Simulation summary

parawollastonite (CaSiO3) (space group P21/c) by DFT (r2SCAN) -> vibrational Helmholtz free energy at 50 K 85 meV atom⁻¹, vibrational Helmholtz free energy at 100 K 84 meV atom⁻¹, vibrational Helmholtz free energy at 200 K 77 meV atom⁻¹, vibrational Helmholtz free energy at 298 K 63 meV atom⁻¹, vibrational Helmholtz free energy at 600 K -11 meV atom⁻¹, vibrational Helmholtz free energy at 1000 K -162 meV atom⁻¹
spinel zinc thiochromite (space group Fd-3m, cubic) by DFT (r2SCAN) -> vibrational Helmholtz free energy at 50 K 46 meV atom⁻¹, vibrational Helmholtz free energy at 100 K 45 meV atom⁻¹, vibrational Helmholtz free energy at 200 K 34 meV atom⁻¹, vibrational Helmholtz free energy at 298 K 13 meV atom⁻¹, vibrational Helmholtz free energy at 600 K -90 meV atom⁻¹, vibrational Helmholtz free energy at 1000 K -285 meV atom⁻¹